compound, space group, system, functional, unit-cell edge length a [angstrom], lattice parameter b [angstrom], lattice constant c [angstrom], average bond length at the dopant site (6 nearest neighbors) [angstrom], lattice volume change on a per-atom basis [%]
monoclinic InGaAl₂O₆, Cm, "substitutional Co impurity at the Al site (Co_{Al}) (6-fold site), 1 in 6", DFT-PBEsol, 12.40, 3.094, 5.864, 2.071, 1.258